Simulation summary

[r2SCAN+rVV10//rev-vdW-DF2] adsorbed TiI₄ on the aluminum-terminated (110) surface of Al₃Ti already bearing 3.6 CH₃CH(CH₂)CH₃ per square nanometer, supercell area of 1.4 nm² (remark: the same calculation in rev-vdW-DF2 missed its lab check on clean surfaces; it may split as it lands; may include the slab's own magnetism; it binds differently on the clean surface): change in adsorption energy from the clean surface (positive if weaker) = 1.86 eV
[rev-vdW-DF2] CH3OH adsorbed on Mo(110) precovered with 2.3 acac per nm², 1.75 nm² cell, acac: acetylacetonate (remark: this method missed its lab check on clean surfaces; the layer has a lower arrangement that the search missed; the clean surface's cell may differ in width): change in adsorption energy from the clean surface (positive if weaker) = -0.02 eV
[r2SCAN+rVV10//rev-vdW-DF2] Ir(cod)Cp adsorbed on Ir(211) precovered with 7.7 CO per nm², 1.82 nm² cell, cod: 1,5-cyclooctadiene (remark: the same calculation in rev-vdW-DF2 missed its lab check on clean surfaces; it binds differently on the clean surface): change in adsorption energy from the clean surface (positive if weaker) = 2.51 eV
[optB88-vdW//rev-vdW-DF2] Ru(PhEt)(chd) adsorbed on Ru(10-15) precovered with 11.8 H per nm², 1.69 nm² cell, PhEt: ethylbenzene, chd: 1,3-cyclohexadiene (remark: the same calculation in rev-vdW-DF2 missed its lab check on clean surfaces; an adsorbate's ring lies on the surface, and has nearly left its metal; a bond is so stretched that an adsorbate may be little more than its pieces; an adsorbed state may be short-lived): change in adsorption energy from the clean surface (positive if weaker) = 1.87 eV
[optB88-vdW//rev-vdW-DF2] CH₂CH₂OH adsorbate on Rh(111) with an existing adlayer of 1.9 C5H4Me per nm², supercell area of 1.57 nm² (remark: the same calculation in rev-vdW-DF2 missed its lab check on clean surfaces; the clean surface's cell may differ in width): change in adsorption energy from the clean surface (positive if weaker) = 0.10 eV
[optB88-vdW//rev-vdW-DF2] MoO₂Cl₂/Si-terminated Mo₃Si(110) with an Cl precoverage of 7.4 nm⁻², supercell area of 1.35 nm² (remark: the same calculation in rev-vdW-DF2 missed its lab check on clean surfaces; the layer rearranges into a higher form than its reference, and a lower one may exist; it may split as it lands): change in adsorption energy from the clean surface (positive if weaker) = 2.04 eV
[RPBE//rev-vdW-DF2] SiHCl3 adsorbed on Si-terminated C54-TiSi2(111) precovered with 4.4 CH3CH(CH3)O per nm², 1.36 nm² cell (remark: the same calculation in rev-vdW-DF2 missed its lab check on clean surfaces; the surface itself rearranges; the layer rearranges into a lower form than its reference; a pose with a barely broken bond is lower; an adsorbed state may be short-lived; the search may have missed a lower arrangement of the layer): change in adsorption energy from the clean surface (positive if weaker) = -0.07 eV
[r2SCAN+rVV10//rev-vdW-DF2] SiH₃N(CH₃)₂/CoSi(100) (Co/Si termination, acac precoverage 2.6 × 10¹⁴ cm⁻²), 1.56 nm² cell, acac: acetylacetonate (remark: the same calculation in rev-vdW-DF2 missed its lab check on clean surfaces; it may split as it lands; an adsorbed state may be short-lived; the slab's lower magnetic state isn't used; the clean surface's cell may differ in width; it binds differently on the clean surface): change in adsorption energy from the clean surface (positive if weaker) = 1.95 eV
[r2SCAN+rVV10//rev-vdW-DF2] adsorbed MoO₂Br₂ on the Si-terminated tetragonal-phase MoSi₂(112) slab with a preadsorbed N(CH₃)₂ coverage of 4.0 nm⁻², supercell area of 1.24 nm² (remark: the same calculation in rev-vdW-DF2 missed its lab check on clean surfaces; the surface itself rearranges; an adsorbed state may be short-lived): change in adsorption energy from the clean surface (positive if weaker) = 0.14 eV
[RPBE//rev-vdW-DF2] Si₃H₈/Si-terminated NbSi₂(101̄2) with an F precoverage of 16.3 nm⁻², supercell area of 1.53 nm² (remark: the same calculation in rev-vdW-DF2 missed its lab check on clean surfaces; the surface itself rearranges; the layer rearranges into a lower form than its reference; it may split as it lands; an adsorbed state may be short-lived; the layer has a lower arrangement that the search missed; may include a further rebuilding of the surface; it binds differently on the clean surface): change in adsorption energy from the clean surface (positive if weaker) = 0.63 eV
[rev-vdW-DF2] Ni(CH2CHCH2)Cp adsorbed on Al/Ni-terminated NiAl(110) precovered with 3.0 (Cp) per nm², supercell area of 1.64 nm² (remark: this method missed its lab check on clean surfaces; the clean surface's cell may differ in width): change in adsorption energy from the clean surface (positive if weaker) = 0.06 eV